First-principles data

r²SCAN+D3(BJ) run on C₅H₁₃N₃O₃ (P1̄), -2% biaxial strain in the (001) plane (remark: doubtful) finished: CBM effective mass = 7.69 m_e
TASK run on YLuH₂O₂S₂ (Pm) finished: CBM effective mass = 1.38 m_e